## 4H-carborundum, S on the C site (SC), 4H structure, net charge +2, C3v-symmetric geometry
HSE06 at r2SCAN's lattice results
average S–Si bond length over 4 bonds to the defect S: 2.181 Å